crystal  space group  functional  result
Y3Fe6CoNi2  R-3m, no. 166  r2SCAN  formation energy -0.1 eV per atom
ScZr5  Cmmm, no. 65  r2SCAN  energy width ΔE of the hyperbolic window 0.00 eV; avg. Im ε_inter for λ from 800 to 2500 nm 39
Sc5NiRu4  P4/mmm, no. 123  r2SCAN  scandium 3d density of states at the Fermi energy per eV per scandium atom 0.36; nickel 3d density of states at the Fermi energy per eV per nickel atom 0.26; ruthenium 4d density of states at the Fermi energy per eV per ruthenium atom 0.43
CaLa3Ni8  R3m, no. 160  r2SCAN  unscreened free-electron (Drude) plasma energy 2.64 eV; lowest volume plasmon energy Ep 11.15 eV; plasmonic FOM (−Re ε/Im ε) at 633 nm 0.01; solar absorptance at zero transmittance 40 %; visible light transmittance of a 10 nm film 22 %; energy width ΔE of the hyperbolic window 0.00 eV